Calculated properties

[r²SCAN] monoclinic La8RhZn2 (C2/m): spectral width of the hyperbolic regime = 0.00 eV, average interband ε₂ between 800 and 2500 nm = 52